Simulation summary

AsPdSr [P-6m2, #187]; r2SCAN meta-GGA; elastic modulus C33 88.67 GPa; elastic modulus C44 28.43 GPa; polycrystalline Poisson's ratio ν (Hill average) 0.299; longitudinal wave velocity of the polycrystalline aggregate 4.291 km s⁻¹; S-wave velocity of the polycrystalline material 2.295 km s⁻¹; Debye temperature ΘD from the average sound velocity 265.4 K